First-principles data

| compound | space group | system | functional | remark | result |
|---|---|---|---|---|---|
| the aqueous equilibrium [Zn(H2O)6]²⁺ + C2H4NO2⁻ ⇌ [Zn(C2H4NO2)(H2O)4]⁺ + 2 H2O | - | ligand, in any protonation state: acetohydroxamate | ωB97M-V/SMD//B3LYP-D4 with 12 explicit outer waters | this method missed its lab check; the method's mean absolute error on like measurements is 1.8 log units | log10 of the binding constant at 25 °C 7.5; standard Gibbs energy of reaction at 25 °C -42.6 kJ/mol |
| Si | Fd-3m | In on Si's site at the extrinsic stacking fault on (111), charge 0, with its carrier, as in a heavily doped crystal, relative to its site in the bulk | PBEsol on rescaled r²SCAN geometries (VASP) | not checked against measurements | site energy (1.2 Å from the fault's middle, in cubic stacking) -0.085 eV; site energy (2.0 Å from the fault's middle, in hexagonal stacking) -0.114 eV |
| amorphous In2O3 | - | In atom (bonded to 5 O; 3.24 Å from the defect) at interstitial H (charge -1; as a hydroxyl; nearest metals In at 2.7 Å, In at 2.7 Å, In at 2.8 Å, In at 3.0 Å and In at 3.1 Å) | HSE06 on r²SCAN geometries | such values missed their lab check, which had only other elements; a learned potential made the glass; it may ionize in a larger cell; metals trap two of the electrons, and in HSE06 such forms are almost never as stable as charge +1 | quadrupole coupling C_Q of ¹¹⁵In 250 MHz |
| zinc-blende gallium(III) arsenide | F-43m | substitutional P on the Ga site (PGa), net spin 1 μB at charge +1 and 0 μB at charge 0, in a metastable form at charge 0 | DD-r²SCAN | the same atoms are lower as another defect; such values missed their lab check | emission width at 0 K (electron capture at charge +1) 0.12 eV; emission width at 0 K (hole capture at charge 0) 0.12 eV |
| gaseous Mo(O)HCl⁻ | - | doublet, anion of: chlorohydridooxomolybdenum | ωB97X-D3(BJ) | - | Hirshfeld spin population on the H atom 0.02; Hirshfeld spin population on the Cl atom 0.03 |
| the gas-phase dissociative ionization e⁻ + RhHF2 → RhHF + F⁺ + 2 e⁻ | - | - | B2GP-PLYP-D3(BJ)//ωB97X-D3(BJ) | not checked against measurements | thermochemical threshold energy at 0 K 21.23 eV |
| short-circuited Pt(001)/KNbO3(001)/Pt(001) capacitor with a tetragonal P4mm film | - | 17 cation planes thick, ending in KO, fcc Pt strained to fit the film, abrupt single-domain model | r²SCAN+rVV10 | the same calculation in HSE06 missed its lab check | electron barrier (interface that the polarization points away from) 1.28 eV; electron barrier (interface that the polarization points toward) 0.41 eV; hole barrier (interface that the polarization points away from) 0.70 eV; hole barrier (interface that the polarization points toward) 1.57 eV |
| 2H-tungsten diselenide | - | substitutional Sn on the Se site (SnSe) | r²SCAN+rVV10 with HSE06 band edges | a charge may not be stable | highest stable charge 1 e |